Calculations on ordered Sn0.5Ge0.5Te0.5Se0.5 (space group Cm) ((4,4) superlattice) with GGA-PBE yield a volume of 28.4 Å³/atom.

With rSCAN, we obtain for a 2D slab of titanium(IV) telluride an electron work function of 4.91 eV.

Calculations on ordered AlP0.5Sb0.5 (space group R3m) with r²SCAN yield a calculated energy band gap of 0.74 eV.

Calculations on ordered TiTaSi1.5Ge0.5 (space group Pm) with GGA-PBE yield an enthalpy of formation of -0.35 eV per atom.

With GGA-PBE, we obtain for TiMoGe2 (space group P-6m2) a volume of 16.1 Å³/atom.

With DFT-LDA, we obtain for a 2D slab of tantalum(IV) sulfide an enthalpy of formation of -1.16 eV per atom.

With GGA-PBE, we obtain for ordered Na0.5Li0.5Ta0.5Nb0.5O3 (space group R3) ((1,1) superlattice) an enthalpy of formation of -2.59 eV per atom.

Calculations on CsCaYTe3 (space group Cmcm) with revTPSS yield a calculated energy band gap of 1.57 eV.

Calculations on MgLaScO4 (space group I4mm) ((1,1) superlattice) with MACE-MPA-0 (machine-learned potential) yield a volume of 12.6 Å³/atom.

With PBE+D3(BJ), we obtain for NaCuIn2I8 (space group P3m1) ((2,2) superlattice) a ρ of 5.552 g/cm^3, an average nearest-neighbor distance ⟨dNN⟩ of 3.016 Å, a unit cell dimension a of 4.176 Å, a c-axis lattice parameter of 52.74 Å, an average nearest-neighbor distance around Na (CN = 6) of 3.122 Å and an average nearest-neighbor distance around Cu (CN = 6) of 2.834 Å.

Calculations on a 2D slab of Cr2Se2Te with LDA+U (remark: doubtful) yield an electron work function of 5.81 eV.

Calculations on Th2N2BrCl (space group P4mm) (1 + 1 superlattice) with DFT-LDA (remark: doubtful) yield a reciprocal of the direction-averaged inverse hole effective mass of 1.050 m_e.

With GGA-PBE, we obtain for SnP (space group P-3m1) a mean density of states in a window of roughly ±0.4 eV centred on EF of 0.221 states/eV per atom.

With DFT-LDA, we obtain for europium digermanide (space group P6/mmm) a volume of 21.3 Å³/atom.

Calculations on ordered In0.5Sc0.25Ga0.25N (space group P3m1) ((1,1) superlattice) with GW (G₀W₀@PBEsol) yield a calculated energy band gap of 1.61 eV.

Calculations on AlGaAs2 (space group P3m1) (2 + 2 superlattice) with GLLB-SC yield a reciprocal of the direction-averaged inverse hole effective mass of 0.216 m_e.